Computed values

compound  symmetry  method  result  observed
thallium tetrathiophosphate (Tl3PS4)  C2/m  HSE06  calculated smallest direct band-gap energy Eg,dir 2.48 eV  Tl3PS4 (Pnma): band gap = 2.0 eV (from S K emission and absorption edges, error 0.2 eV, X-ray emission and absorption)
pyrochlore La2Hf2O7  Fd-3m  HSE06  calculated smallest direct band-gap energy Eg,dir 5.96 eV; calculated fundamental gap including spin–orbit effects 5.88 eV; density 7.96 g cm⁻³; decomposition energy (negative if stable) -66 meV atom⁻¹  density = 7.84 g/cm³ (pyrochlore); La2Hf2O7 (pyrochlore, Fd-3m): optical gap = 5.55 eV (film, indirect, annealed at 950 C, transmittance Tauc plot)
K2BaO2  P-3m1  PBE0  DFT-PBE0 energy gap Eg 4.48 eV  -
Li4BiSe2I3  P3m1  r2SCAN+D4  calculated smallest direct band-gap energy Eg,dir 1.77 eV  -